DFT results

| Compound | Space group | System | Theory | Result |
|---|---|---|---|---|
| Cd3Mg3S5Te | P3m1 | +2.25% shear deformation between [0001] and [1-100] | MACE-MPA-0+D3(BJ) (machine-learned potential) | energy difference ΔE with respect to the unstrained lattice 0.333 meV atom⁻¹; shearing stress 0.157 GPa |
| WMoN3F3 | Cm | biaxially strained by +2.4% in the (100) plane | PET-OMat-S (machine-learned potential) | energy difference ΔE with respect to the unstrained lattice 12.07 meV atom⁻¹; average of the two in-plane principal stresses (tension taken as positive) 4.561 GPa |
| Ti-Ta-Nb-Ru compound Ti2TaNbRu4 | P4/mmm | +1% strain applied along the [110] axis | DFT (r2SCAN) | energy difference ΔE with respect to the unstrained lattice 0.984 meV atom⁻¹; tension-positive uniaxial stress 1.895 GPa |
| AlB4N4P | R3m | biaxially strained by +0.75% in the (0001) plane | GFN1-xTB (tight binding) | energy difference ΔE with respect to the unstrained lattice 1.168 meV atom⁻¹; average of the two in-plane principal stresses (tension taken as positive) 3.286 GPa |